Simulation summary

Compound & Space group & Case & Method & Remark & Result \\
\hline
Cu (copper) & Fm$\bar{3}$m & Ta_Cu-C_i pair, periodic simulation cell of 108 sites & PBEsol on rescaled r2SCAN geometries & not checked against measurements; only an order of magnitude, with no vibrational entropy & base-10 logarithm of the mass-action constant for pair formation at 100 °C (dilute solution, concentrations per host atom) 12.0; base-10 logarithm of the mass-action constant for pair formation at 400 °C (dilute solution, concentrations per host atom) 7.0 \\
β-trisilicon tetranitride & P6$_{3}$/m & Mn substituting for Si ($\mathrm{Mn_{Si}}$), total magnetic moment 3 μB for q = 0 and 4 μB for q = -1 & r²SCAN & this method missed its lab check & transition level ε(0/-) measured from the VBM 1.38 eV; transition level ε(0/-) measured down from the CBM 3.61 eV \\
bare amorphous InGaZnO4 & - & surface O atom (bonded to Ga, Zn and In, and to Al of the adsorbate; 1.9 Å below the adsorbate-free surface's top heavy atom) beside reacted AlMe3 (split into C2H6Al (on O and Zn) and CH3 (on In)), coverage 0.86 per nm² & r2SCAN on r2SCAN+rVV10 geometries & one small patch, and a learned potential made the glass; other products may be lower & Bader effective charge of oxygen in the ground state -1.44 e; Bader charge on O in the core-hole state, including the charge of the hole -0.88 e \\
oxygen vacancy (V_O) in amorphous gallium zinc oxide with Ga:Zn = 5:1 & - & mean over samples & DD-PBE0 + transition-state theory with r2SCAN prefactors & a learned potential made the glass; not checked against measurements & log10 D (cm²/s) at 100 °C, E$_{F}$ at the CBM, with trapping in charge state 0 -46.8; log10 D (cm²/s) at 200 °C, E$_{F}$ at the CBM, with trapping in charge state 0 -37.0; log10 D (cm²/s) at 300 °C, E$_{F}$ at the CBM, with trapping in charge state 0 -30.6; log10 D (cm²/s) at 400 °C, E$_{F}$ at the CBM, with trapping in charge state 0 -26.1 \\
a-TiO$_{2}$ (4.1 OH/nm²) & - & reaction O-H* + Ru(cymene)(chd) → O-Ru(cymene)(chd·H)* (Ru(cymene)(chd) = (1,3-cyclohexadiene)(p-cymene)ruthenium), supercell area 1.46 nm², p$_{gas}$ = 10 Pa & transition-state theory on HSE06-D3(BJ)//r2SCAN+rVV10 & r2SCAN+rVV10 missed its lab check on sticking probabilities; a lower path may exist; one patch of a glass that a learned potential made & Arrhenius activation energy referenced to the adsorbed state at 250 °C 0.38 eV; log10 k$_{fwd}$ (k$_{fwd}$ in s⁻¹, adsorbed reactant) at 250 °C 8.0; log k$_{b}$ (base 10, backward reaction, s⁻¹) at 250 °C 6.4; log10(forward TOF / s⁻¹) at 250 °C, without the back reaction 4.1 \\
Si (elemental silicon) & - & C-Co pair ($\mathrm{C_{Si}}$–$\mathrm{Co_{i}}$), spin-1/2 center with charge 0 and roughly C_2v symmetry & DD-PBE0 on HSE06 geometries & - & combined contribution of all carbon atoms to the net spin magnetisation -0.02 electrons; combined contribution of all cobalt atoms to the net spin magnetisation 0.93 electrons; combined contribution of all silicon atoms to the net spin magnetisation 0.09 electrons \\
gas-phase dissociation TiCpMe2⁺ → TiMe2⁺ + Cp & - & - & ωB97M-V//ωB97X-D3(BJ) & not checked against measurements; unsure, as CCSD(T) disagrees & 0 K dissociation energy 3.99 eV \\
MoSi2 & I4/mmm & free-standing 1.26 nm diameter [100] nanowire, 30 atoms per repeat, as Mo10Si20, 300 K, current along the wire & r²SCAN & not checked against measurements & ballistic conductance G$_{b}$ 5.32 G₀; ballistic conductance per unit cross-sectional area 0.329 ×10¹⁵ S/m²; conductance per unit cross section relative to bulk in the ballistic limit 3.04; relative conductivity σ/σ$_{bulk}$ (constant-τ approximation, same τ for both) 1.66 \\